Calculated properties

When a self-supporting film (orientation (111), thickness 0.71 nm) of Ag (space group Fm$\bar{3}$m) (thickness of 3 atomic planes) is calculated with PBEsol on rescaled r2SCAN geometries, the density of states at the Fermi level is 0.291 states/(eV atom). We ran r2SCAN on PBEsol geometries on chemical (antisite) disorder in AlRu (space group Pm$\bar{3}$m) (S$_{LRO}$ = 0.91, versus 1 for the ordered crystal and 0 for random site occupancy) (remark: run without spin, though such a defect may be magnetic) and found that its density of states at the Fermi level is 0.75 states/(eV atom) and its per-atom energy increase over the pristine crystal is 0.052 eV/atom. We ran RPBE on rescaled r2SCAN geometries on a self-supporting film (orientation (110), thickness 0.64 nm) of AlIr (space group Pm$\bar{3}$m) (3 layers of atoms, upper face decorated with ordered nitrogen adatoms at an areal density of 7.9 nm⁻²) and found that its N(E$_F$) per atom of the conductor is 0.749 states/(eV atom). When a self-supporting film (orientation (110), thickness 1.13 nm) of MoSi$_2$ (space group I4/mmm) (5 layers of atoms, upper face decorated with ordered fluorine adatoms at an areal density of 5.6 nm⁻²) is calculated with PBEsol on rescaled r2SCAN geometries, the N(E$_F$) per atom of the conductor is 0.332 states/(eV atom). When an unsupported nanowire of diameter 1.52 nm with its axis along [110], made of AlRh (space group Pm$\bar{3}$m) (modeled as a periodic Al$_{29}$Rh$_{29}$ cell of 58 atoms) is calculated with RPBE on rescaled r2SCAN geometries (remark: its moments gain little, and may vanish with more k-points), the density of states at the Fermi level is 0.386 states/(eV atom). When boron atoms inserted at random interstitial positions in Ti (space group P6$_3$/mmc) (3.1 defects per 100 lattice sites) is calculated with PBEsol, the density of states at the Fermi level is 0.93 states/(eV atom). When randomly distributed substitutional Si on Ti sites in Si$_2$Ti (space group Fddd) (concentration 36% on the titanium sublattice, 11.9 per 100 sites overall) is calculated with LDA on PBEsol geometries (remark: the lattice partly rebuilt itself on relaxing; a cell changed shape, which a film might not allow; not fully relaxed), the density of states at the Fermi level is 0.41 states/(eV atom). We ran LDA on PBEsol geometries on nitrogen atoms inserted at random interstitial positions in Cu (space group Fm$\bar{3}$m) (2.9 defects per 100 lattice sites) and found that its density of states at the Fermi level is 0.30 states/(eV atom). We ran r²SCAN on an unsupported nanowire of diameter 1.08 nm with its axis along [100], made of CoSi (space group P2$_1$3) (modeled as a periodic Co$_{19}$Si$_{19}$ cell of 38 atoms) (remark: magnetic here, unlike the bulk, perhaps spuriously; functionals differ widely on its moments) and found that its density of states at the Fermi level is 0.226 states/(eV atom). We ran RPBE on rescaled r2SCAN geometries on a free-standing 0.57 nm diameter [110] nanowire of TiN (space group Fm-3m) (8 atoms per repeat, as Ti4N4) and found that its Fermi-level density of states D(E$_F$) after broadening (E$_F$ lying in the energy gap) is 0.391 states/(eV atom). When randomly distributed substitutional H on N sites in NZr (space group Fm$\bar{3}$m) (concentration 6% on the nitrogen sublattice, 2.9 per 100 sites overall) is calculated with LDA on PBEsol geometries, the density of states at the Fermi level is 0.34 states/(eV atom). We ran r2SCAN on PBEsol geometries on randomly placed Li vacancies in Al3Li (space group Pm-3m) (5.8 per 100 lattice sites, or 23% of the Li sites) and found that its density of states at the Fermi level is 0.32 states/(eV atom). We ran r2SCAN on PBEsol geometries on randomly distributed substitutional Si on Sc sites in ScSi (space group Cmcm) (concentration 12% on the scandium sublattice, 6.2 per 100 sites overall) (remark: many defects may have changed form on relaxing) and found that its density of states at the Fermi level is 0.48 states/(eV atom). We ran r²SCAN on a self-supporting film (orientation (111), thickness 4.01 nm) of Al$_3$Sc (space group Pm$\bar{3}$m) (thickness of 17 atomic planes) and found that its density of states at the Fermi level is 0.329 states/(eV atom). When amorphous Ru65C35 (melt-quenched) is calculated with r2SCAN on PBEsol geometries (remark: some light atoms bonded to each other; not fully relaxed; a learned potential made the glass), the N(E$_F$) is 0.72 states/(eV atom). We ran r²SCAN on a self-supporting film (orientation (0001), thickness 0.48 nm) of MoP (space group P$\bar{6}$m2) (3 atomic planes, top and bottom surfaces terminated by phosphorus) (remark: a lower magnetic state may have been missed) and found that its density of states at the Fermi level is 1.17 states/(eV atom). We ran r2SCAN on rescaled PBEsol geometries on a self-supporting film (orientation (110), thickness 0.8 nm) of AlCo (space group Pm$\bar{3}$m) (thickness of 4 atomic planes) and found that its density of states at the Fermi level is 0.654 states/(eV atom). We ran LDA on PBEsol geometries on amorphous W45B30N25 (melt-quenched) (remark: some light atoms bonded to each other; a learned potential made the glass) and found that its N(E$_F$) is 0.34 states/(eV atom). We ran PBEsol on randomly placed interstitial N atoms in Mo (space group Im-3m) (6.0 per 100 lattice sites) and found that its density of states at the Fermi level is 0.68 states/(eV atom). When randomly distributed substitutional Al on Rh sites in Rh (space group Fm$\bar{3}$m) (12.0 defects per 100 lattice sites) is calculated with PBEsol, the density of states at the Fermi level is 1.1 states/(eV atom). When chemical (antisite) disorder in NiSi$_2$ (space group Fm$\bar{3}$m) (S$_{LRO}$ = 0.50, versus 1 for the ordered crystal and 0 for random site occupancy) is calculated with LDA on PBEsol geometries (remark: a cell changed shape, which a film might not allow; not fully relaxed), the density of states at the Fermi level is 0.34 states/(eV atom) and the per-atom energy increase over the pristine crystal is 0.220 eV/atom. When randomly placed Al atoms on Os sites in Os2Al3 (space group I4/mmm) (6.0 per 100 lattice sites, or 15% of the Os sites) is calculated with PBEsol, the density of states at the Fermi level is 0.30 states/(eV atom). We ran r2SCAN on PBEsol geometries on randomly placed interstitial H atoms in WSi2 (space group I4/mmm) (5.8 per 100 lattice sites) and found that its density of states at the Fermi level is 0.18 states/(eV atom). When randomly placed Rh vacancies in RhSi (space group Pnma) (6.0 per 100 lattice sites, or 12% of the Rh sites) is calculated with LDA on PBEsol geometries, the density of states at the Fermi level is 0.32 states/(eV atom). When randomly distributed substitutional Mo on Al sites in AlMo$_3$ (space group Pm$\bar{3}$n) (concentration 25% on the aluminum sublattice, 6.2 per 100 sites overall) is calculated with r2SCAN on PBEsol geometries, the density of states at the Fermi level is 0.52 states/(eV atom). We ran PBEsol on randomly distributed substitutional Si on Ta sites in NTa (space group Fm$\bar{3}$m) (concentration 12% on the tantalum sublattice, 5.8 per 100 sites overall) (remark: the perfect host distorts too; many defects may have changed form on relaxing) and found that its density of states at the Fermi level is 0.28 states/(eV atom). When an unsupported nanowire of diameter 0.8 nm with its axis along [0001], made of Ru (space group P6$_3$/mmc) (16 atoms in one repeat length) is calculated with RPBE on rescaled r2SCAN geometries, the density of states at the Fermi level is 1.50 states/(eV atom). We ran RPBE on rescaled r2SCAN geometries on a self-supporting film (orientation (111), thickness 1.53 nm) of CoSi$_2$ (space group Fm$\bar{3}$m) (15-atomic-layer slab, Si-terminated on both sides, unrelaxed spacing of 0.77 Å to the subsurface Co layer) and found that its density of states at the Fermi level is 0.489 states/(eV atom). We ran r2SCAN on PBEsol geometries on randomly distributed substitutional Mo on Al sites in Al$_5$Mo (space group R$\bar{3}$c) (concentration 8% on the aluminum sublattice, 6.2 per 100 sites overall) and found that its density of states at the Fermi level is 0.29 states/(eV atom). We ran RPBE on rescaled r2SCAN geometries on an unsupported nanowire of diameter 2.35 nm with its axis along [100], made of Al (space group Fm$\bar{3}$m) (109 atoms in one repeat length) and found that its density of states at the Fermi level is 0.457 states/(eV atom). We ran LDA on PBEsol geometries on randomly distributed substitutional Zr on Al sites in Al$_3$Zr (space group I4/mmm) (D0₂₃-type, 5.8 in every 100 lattice sites, corresponding to 8% of the aluminum sites) and found that its density of states at the Fermi level is 0.39 states/(eV atom). We ran LDA on PBEsol geometries on randomly distributed substitutional Cl on C sites in CTa (space group Fm$\bar{3}$m) (concentration 12% on the carbon sublattice, 5.8 per 100 sites overall) and found that its density of states at the Fermi level is 0.34 states/(eV atom).